Formula; Symmetry; Case; Method; Average κL at 750 K (BTE, r2SCAN) [W/(m·K)]; Smallest eigenvalue of the κL tensor at 750 K (r2SCAN-BTE) [W/(m·K)]; max/min LTC anisotropy at 750 K (DFT-r2SCAN + BTE); Average phonon linewidth-to-frequency ratio at 750 K from the Boltzmann transport equation with r2SCAN [%]; Relative coherence contribution to the lattice thermal conductivity at 750 K (BTE, r2SCAN) [%]
As3 Ga5 Te3; Cm, no. 8; temperature: 750; Boltzmann equation in r2SCAN; 3.05; 2.75; 1.17; 2.24; 4.16